r2SCAN meta-GGA run on copper impurity at the Σ5 (210)[001] symmetric tilt boundary in fcc rhodium, solute in place of Rh, solute density per area 1.24 nm⁻² finished: minimum Cu-Rh distance = 2.36 Å, q_Bader(Cu solute) = 0.20 e, normal expansion relative to the clean grain boundary = -0.03 Å